Computed values

TiC on H-terminated diamond (001) was studied in r²SCAN, where its interfacial energy equals 2.19 J/m².